* NiTeO3 (R-3): r²SCAN+U G-modulus 20 GPa, elastic modulus 49 GPa
* Fe2Co4GaSi (R-3m): r2SCAN meta-GGA incompressibility 222 GPa
* Sc5Bi4Te (I4/m): rev-vdW-DF2 atomic volume 26.4 Å3/atom
* LiRhS2 (P-3m1): HSE06 hybrid DFT theoretical direct gap Eg^dir 2.20 eV
* double perovskite Sr2DyTaO6: r²SCAN+rVV10 low-frequency dielectric constant 25.7; vs experiment: SrDy0.5Ta0.5O3 (alloy): static permittivity = 28 (ceramic, microwave frequency)
* ordered In0.75Al0.25As (P-43m): r²SCAN+rVV10, without spin-orbit coupling, over all directions conduction-band effective mass 0.06 m_e
* cubic ZrC: r2SCAN meta-GGA crystal density 6.56 g/cc, ΔE vs. competing phases -20 meV per atom, cohesive energy (E_coh) 7.65 eV/atom, electronic density of states at the Fermi level N(EF) 0.13 per eV per atom; vs experiment: density = 6.63 g/cm³ (NaCl type, theoretical density), cohesive energy = 7.79 eV per atom (NaCl type)
* Mg5In3 (Cmmm), (110) surface: r²SCAN+rVV10 specific surface energy 0.77 J m-2
* ordered MgSnAs0.5P1.5 (C2): r2SCAN meta-GGA crystal density 3.67 g/cc, ΔE vs. competing phases 2 meV per atom, cohesive energy (E_coh) 3.28 eV/atom
* Cu4Zn3Ga2 (P4/mmm): r2SCAN meta-GGA atomic volume 13.4 Å3/atom
* CuIn2PS2 (I-4m2): DD-r²SCANH with spin-orbit coupling theoretical electronic band gap 0.82 eV
* Nb2Co3Ga (P63/mmc): r2SCAN meta-GGA net magnetic moment μ 1.07 Bohr magnetons per atom
* Ca2Pd4In3 (C2/m): r2SCAN meta-GGA E_f -0.67 eV/atom
* Hf2(CN2)N2 (P-3m1): r²SCAN+rVV10 crystal density 8.28 g/cc, ΔE vs. competing phases -34 meV per atom, cohesive energy (E_coh) 7.12 eV/atom
* Ni6O7 (R-3): r2SCAN meta-GGA E_f -1.09 eV/atom
* Ni3Fe2(HPO3)4(SeO3)2·2H2O (P-1), gap: HSE06, wavelength: 193, period: 100, width: 30, height: 150: r²SCAN+U with the gap of HSE06, with independent particles 193 nm refractive index (RI) of the film 2.04, extinction coefficient κ of the film at a wavelength of 193 nm 0.35